Calculated properties

Within r2SCAN + SOC, Cr3Si-type Mo3Sn (geometry optimized at the r²SCAN level) is found to have a ⟨v_F⟩ of 5.70 ×10⁵ m/s.

Within r²SCAN, Si on Sn's site next to a vacancy of Sn in rutile SnO2 (space group P42/mnm) (in the lowest form on its migration path) (remark: a rival form or path lies close; not checked against measurements) is found to have a minimum principal component of the elastic dipole tensor, charge state -4, Fermi level at the valence band maximum (positive for expansion) of -5.3 eV, a middle eigenvalue of the elastic dipole tensor, charge state -4, E_F at the valence band maximum (positive for lattice expansion) of -4.3 eV and a largest elastic dipole eigenvalue at charge -4, Fermi energy at the valence-band maximum (positive if the lattice expands) of -4.1 eV.

Ti on Si's site next to interstitial C in 4H-SiC (space group P63mc) (4H polytype, charge +2, Cs symmetry) was studied in RPBE at r2SCAN's lattice, where its C-C bond distance at the defect site equals 1.288 angstrom.

Within B3LYP-D4/C-PCM with 12 explicit outer waters, [Ni(C6H5O7)(OH)(H2O)2]²⁻(aq) (octahedral, triplet, ligand bound by 1 alcohol OH and 2 carboxyl O, protonated at coordinated alcohol O; ligand, in any protonation state: citrate) is found to have a mean length of the Ni–O bonds to the ligand's carboxyl donors of 2.091 angstrom, a mean bond length from Ni to the ligand's alcohol OH of 2.095 Å, an average Ni–O(hydroxide) bond length of 2.027 angstrom, a mean Ni–O(aqua) distance of 2.125 angstrom, a hydrogen-bond number N_HB (donor: solute, acceptor: outer waters) of 4 and a number of hydrogen bonds donated to the solute by outer-shell water molecules of 12.

hydroxylated monoclinic ZrO2(001), with 7.5 bridging OH per nm² was studied in r2SCAN+rVV10 (remark: a thin slab's edges, which may be those of its other face), where its VBM vs. vacuum equals -7.09 eV and its conduction band minimum relative to the vacuum level equals -2.69 eV.

Pt on Ru's site at the intrinsic stacking fault on (111) in Ru (space group Fm-3m) (relative to its site in the bulk) was studied in RPBE on rescaled r2SCAN geometries (VASP) (remark: not checked against measurements), where its site energy at 1.1 Å from the fault center (hexagonal stacking) equals 0.413 eV, its E_seg (cubic stacking, 3.2 Å from the fault midplane) equals 0.098 eV and its E_seg (cubic stacking, 5.4 Å from the fault midplane) equals -0.027 eV.

Within optB88-vdW//rev-vdW-DF2, CH2CCHCCH* + O* -> CHCCHCCH* + OH* on Mo (321) (remark: not checked against measurements) is found to have a reaction energy E_rxn, non-interacting separate adsorbates of 0.38 eV.

the dissociation of adsorbed HF into adsorbed F and H on Al/Ni-terminated NiAl(110) was studied in optB88-vdW//rev-vdW-DF2 (remark: the same calculation in rev-vdW-DF2 missed its lab check), where its forward barrier E_a,fwd, referenced to the adsorbed reactant equals 0.11 eV and its saddle-point energy with respect to the gaseous reactant equals -0.13 eV.

Within r²SCAN, cubic zinc-blende Al0.67Sc0.33N with Ti substituted on 12.5% of the cation sites and 4.17% of the cation sites left vacant for charge compensation (fully relaxed, single Al24Sc16Ti6N48 SQS) (remark: not checked against measurements) is found to have an a-axis lattice parameter of 4.581 angstrom.

Within unimolecular rate theory on ωB97M-V//PBE0-D3(BJ), gaseous RuO4 (at 10 Pa with 100 Pa N2 as the bath gas) (remark: this method missed its lab check on main-group rates; faster routes may be missing; the fastest channel needs a change of spin, so may be far slower; unsure, as CCSD(T) disagrees) is found to have a log k upper limit (base 10, k in s⁻¹) for total one-step unimolecular decomposition at 100 °C of -29.3, a log k upper limit (base 10, k in s⁻¹) for total one-step unimolecular decomposition at 200 °C of -20.2, a log k upper limit (base 10, k in s⁻¹) for total one-step unimolecular decomposition at 300 °C of -14.3 and a log k upper limit (base 10, k in s⁻¹) for total one-step unimolecular decomposition at 400 °C of -10.3.

the reactant complex of the gas-phase protolysis InF3 + CH3OH → In(CH3O)F2 + HF (singlet) was studied in ωB97X-D3(BJ), where its H–F separation for the bond created by the reaction equals 2.60 angstrom and its Mayer bond order of the new H–F bond made by the reaction equals 0.00.

the gas-phase reaction Mg(acac)2(PMe3) → Mg(acac)2 + PMe3 (acac: acetylacetonato) was studied in ωB97M(2)//PBE0-D3(BJ) (remark: not checked against measurements), where its bond dissociation enthalpy (BDE) at 298 K equals 36.9 kJ/mol.

Within transition-state theory on r2SCAN+rVV10, a single Cl adatom on Ir(111) (remark: this method missed its lab check on barriers; only a scale, as the barrier is under 3 kT) is found to have a per-path rate constant for hopping in the lowest-barrier direction at 400 °C of 2.7e+11 s⁻¹.

gaseous RuI2(CO) (name: carbonyldiiodoruthenium) was studied in B2GP-PLYP-D3(BJ)//ωB97X-D3(BJ) (remark: not checked against measurements), where its vertical IE equals 8.45 eV and its EA_adiab equals 3.42 eV.

the activated complex for oxygen diffusion into the (111) face of Al3Sc terminated by aluminum and scandium (1.1 O atoms per nm², between the lowest-energy site up to 2.15 Å below the surface and the lowest-energy site 2.15–4.3 Å below it) was studied in rev-vdW-DF2, where its O z-coordinate relative to the top atoms of the clean slab (positive towards vacuum) equals -2.79 angstrom, its distance between O and the closest Al atom equals 1.83 angstrom, its distance between O and the closest Sc atom equals 2.12 angstrom and its net charge on oxygen (Bader partitioning) equals -1.77 e.

Within LAK on r2SCAN geometries, an O atom (neighbours Ga at 1.86 Å (which has 4 O), Ga at 1.87 Å (4 O), Zn at 2.32 Å (5 O), In at 2.42 Å (4 O); 3.23 Å from the defect) at an O vacancy (charge 0; the missing O was bonded to 1 In and 1 Ga; nearest metals Ga at 1.6 Å, In at 1.7 Å, Ga at 2.8 Å, Zn at 3.0 Å and Ga at 3.7 Å) in amorphous phase of In-Ga-Zn-O with 1:4:1 cation stoichiometry (remark: such values missed their lab check; a learned potential made the glass) is found to have a ¹⁷O quadrupole coupling C_Q (eQV_zz/h) of 4.50 MHz and an EFG asymmetry parameter η of 0.55.

Within LDA, Pca21-phase ZrO2 with germanium on 6.25% of its cation sites and charge-uncompensated vacancies on 1.56% of its O sites (fully relaxed, one Zr30Ge2O63 special quasirandom structure (SQS), single-domain, x_1 along the long axis and x_3 along P, with P referenced to fluorite) (remark: not checked against measurements) is found to have an e33 piezoelectric coefficient of -1.89 C/m², an e31 piezoelectric coefficient of -1.16 C/m², an e32 piezoelectric coefficient of -1.74 C/m², an e15 piezoelectric coefficient of -0.52 C/m² and an e24 piezoelectric coefficient of 0.95 C/m².

Within HSE, the (H(i)–Si(N)) defect complex in β-silicon nitride (charge -1, spin 1/2, on the N site with 3 Si at a mean 1.74 Å, about C1 symmetry, nucleus: H with 1 Si at 1.57 Å, part of the defect, 1.57 Å from the atom with the most spin) (remark: this charge is never the stable one) is found to have a weakest principal component of the ¹H hyperfine interaction of 343 MHz, a middle principal ¹H HFC value by magnitude of 345 MHz and a ¹H principal hyperfine coupling constant (largest in magnitude) of 348 MHz.

zinc- and oxygen-doped cubic rocksalt GaN (2.08% of cation sites and 2.08% of anion sites, respectively) (fully relaxed, single Ga47ZnN47O SQS) was studied in r2SCAN+rVV10 (remark: this method missed its lab check), where its relative energy with respect to the wurtzite phase equals 869.7 meV per formula unit.

wurtzite-phase ZnO (+1% biaxially strained (0001) film, concerted polarization flip through the flat-layered hexagonal structure) was studied in r²SCAN (remark: not checked against measurements), where its polarisation switching barrier equals 199.0 meV per formula unit.

Within LAK, D8m pentatungsten trisilicide (remark: not checked against measurements) is found to have a ρλ along the a axis at constant λ of 15.1 ×10⁻¹⁶ Ω m², a ρλ along the c axis at constant λ of 17.5 ×10⁻¹⁶ Ω m² and a direction-averaged ρ₀λ product (constant mean free path approximation) of 15.8 ×10⁻¹⁶ Ω m².

An O atom (bonded to 3 Ga; 2.63 Å from the defect) at an O vacancy holding two H (charge +2; as one H on metal and a hydroxyl; the missing O was bonded to 4 Ga; nearest metals Ga at 1.8 Å, Ga at 2.1 Å, Ga at 2.2 Å, Ga at 2.4 Å and Ga at 3.3 Å) in amorphous Ga2O3 was studied in LAK on r2SCAN geometries (remark: such values missed their lab check; a learned potential made the glass), where its ¹⁷O quadrupole coupling C_Q (eQV_zz/h) equals 5.86 MHz.

Within harmonic transition-state theory on r2SCAN+rVV10//rev-vdW-DF2, the reaction NH* + O* → OH* + N* on Si-terminated PtSi(011) (axes b < a < c) (remark: the same calculation in rev-vdW-DF2 missed its lab check on barriers; the surface itself rearranges; the barrier may be too low, as DFT didn't follow the whole path) is found to have a 200 °C forward rate constant per site at unit coverages, log10(k/s⁻¹) of 0.9, a 300 °C forward rate constant per site at unit coverages, log10(k/s⁻¹) of 3.1, a 400 °C forward rate constant per site at unit coverages, log10(k/s⁻¹) of 4.6 and a log10 of the site-normalized backward rate constant in s⁻¹ at unit coverages, 300 °C of 3.9.

Within r²SCAN, slip by 1/6[11-2] on (111) in GaP (space group F-43m) (in the glide set, with 10×10²⁰ free electrons per cm³) is found to have a magnitude of the slip vector of 2.226 angstrom.